1. monoclinic Cd2ZnTe3 (Cc, No. 9), (1 0 1)-oriented surface: r2SCAN+rVV10 surface energy γ 0.39 J m⁻²
2. tetragonal Li3VO4 (I-42m, No. 121), neutral point defect Va_{O}: PBEsol M_tot(with vacancy) − M_tot(pristine) 0.00 μB